DFT results

1. AlN, point defect Ni_Al, charge -1, spin 1, about Cs symmetry, nucleus: Ni with 4 N at 2.01 to 2.03 Å, part of the defect and with the most spin: r2SCAN on HSE06 geometries (remark: transition-metal guests' couplings missed their lab check; the orbital term is left out, and may be large) ⁶¹Ni anisotropic hyperfine coupling (A∥ − A_iso)/2 10.2 MHz